Simulation summary

r2SCAN meta-GGA predicts that a Ga dangling bond (backed by two As and one O) with added H near the interface of Al2O3 on cation-terminated In0.5Ga0.5As(001) (0.4 Å into the In0.5Ga0.5As from interface 1, the upper cation-terminated (001) face of In0.5Ga0.5As against Al2O3) (remark: one site in one model; a lower structure may be missing; not checked against measurements) has a binding energy (positive if bound) relative to interstitial H 7.3 Å into the In0.5Ga0.5As (Fermi level at the VBM of In0.5Ga0.5As) of 1.05 eV, a binding energy (positive if bound) relative to interstitial H 7.3 Å into the In0.5Ga0.5As (Fermi level at mid-gap of In0.5Ga0.5As) of 1.24 eV and a binding energy (positive if bound) relative to interstitial H 7.3 Å into the In0.5Ga0.5As (Fermi level at the CBM of In0.5Ga0.5As) of 1.43 eV.